- Co3Cu2 (P3m1), +2% equibiaxial strain in (0001): MEAM (force field) energy relative to the unstrained cell 8.343 meV/atom, mean in-plane stress, positive in tension 5.588 GPa
- CrMoN2 (Cc): SevenNet-l3i5 (machine-learned potential) volume 9.2 Å³/atom